formula & symmetry & system & method & remark & ΔE_sub [eV] \\
\hline
TiCr2Mn & F-43m & Sn at the Cr position (next to 4 Cr and 4 Ti), 1/16 substitution & AM05 & doubtful: it includes the strain energy of another functional's geometry & 1.01 \\